DFT results

r2SCAN+D3(BJ) gives Cl at the S position (Cl(S)) (site 2 of 6) in ScAs3S6 (P2_1/m) (1 in 24) a substitution energy E_sub of 0.19 eV.
HSE predicts that a (11-20)-oriented Ti2C surface (P-3m1) (9.1 Å film) has a computed band gap of 0.00 eV.